When Cu3HfS4 (space group P-43m) is calculated with HSE12s+SOC, the calculated band gap is 0.0 eV. We ran hybrid DFT (HSE06) on ordered Ga0.5In0.5As (space group R-3m) and found that its calculated band gap is 0.0 eV. Experimentally, Ga0.5In0.5As (alloy, F-43m) has a band gap of 0.75 eV. When Pb4SSe2Te (space group P4/mmm) is calculated with DFT (r2SCAN), the calculated band gap is 0.4 eV. When AlKO2 (space group Pna2_1) is calculated with DD-r²SCANH, the calculated band gap is 7.9 eV. When W2TaB6 (space group R-3m) is calculated with HISS, the calculated band gap is 0.0 eV. When Sn3Ti2S4Se6 (space group P3m1) (with the lattice vectors of Hf2Sn3S4Se6) is calculated with rVV10 (remark: doubtful: the gap is so narrow that the bands may be crossed or inverted), the calculated band gap is 0.0 eV. We ran HSE03+SOC on Cu2TaMg (space group Pmmm) and found that its calculated band gap is 0.0 eV. We ran MS1 on FeMnO3 (space group R3) and found that its calculated band gap is 0.0 eV. We ran vdW-DF2 on Ta2O5 (space group Cmmm) (at p = 3 GPa) and found that its calculated band gap is 2.1 eV. Experiment gives Ta2O5 (phase not stated) at ambient pressure a band gap of 4.0 eV. We ran HSEsol on Ga4TiO8 (space group C2/m) and found that its calculated band gap is 4.4 eV. We ran r²SCAN+SOC on Hg2La3 (space group I4/mmm) and found that its calculated band gap is 0.0 eV. We ran PBEsol+DMFT on Cu5TiSb (space group P4/mmm) and found that its calculated band gap is 0.0 eV.